Calculated properties

At the GGA-PBEsol level, hexagonal Co6 Ge3 Si3 Ti1 (space group P6mm) shows a DOS within ~0.4 eV of E_F of 0.714 states/eV per atom, a degree of spin polarisation around E_F of -0.65 % and a largest on-site spin moment of 0.153 μB. According to GGA-PBEsol, cubic Ga1 S8 W4 (space group F-43m) (under biaxial strain of +1.5% in the (001) plane, other dimensions fixed) (remark: doubtful: the average over energy may be far from the value at the Fermi level itself, and can even change the other way) has a DOS within ~0.4 eV of E_F of 0.378 states/eV per atom. According to RPBE, triclinic H3 Li1 Nb1 O1 (space group P-1) has a DOS within ~0.4 eV of E_F of 0.153 states/eV per atom. According to GGA-PBE, W2V2S3Se5 (space group Pm) (remark: doubtful) has a DOS within ~0.4 eV of E_F of 0.483 states/eV per atom. According to PBE+D3(BJ), Li3Ag3H5Br (space group P3m1) has a DOS within ~0.4 eV of E_F of 0.073 states/eV per atom. According to vdW-DF-cx, trigonal Hf1 N3 Nb1 Zr1 (space group P-3m1) has a DOS within ~0.4 eV of E_F of 0.391 states/eV per atom. At the LDA level, monoclinic Co3 Ni1 Ru1 Si10 (space group Cm) (P = 12 GPa) shows a DOS within ~0.4 eV of E_F of 0.322 states/eV per atom. According to LDA, orthorhombic Ge1 Ir1 Mo1 Si1 (space group Pmm2) (P = 9 GPa) has a DOS within ~0.4 eV of E_F of 0.519 states/eV per atom.